First-principles data

| Formula | Space group | System | Theory | Result |
|---|---|---|---|---|
| Ti₃CN₂(001) surface | #71 | 4.5 Å film | PBE | surface energy γ 2.77 J/m2 |
| fergusonite YNbO₄ | - | - | r2SCAN | static relative permittivity 19.5 |
| CdZn₃S₂Se₂ | #156 | - | MACE-MPA-0+D3(BJ) (machine-learned potential) | c44 16.96 GPa |
| CaCl₂ | #166 | S substitutional on Cl, 1 in 32 | r2SCAN+D3(BJ) | net spin magnetization integrated over the cell 1 μB; largest atomic spin magnetic moment 0.645 μB |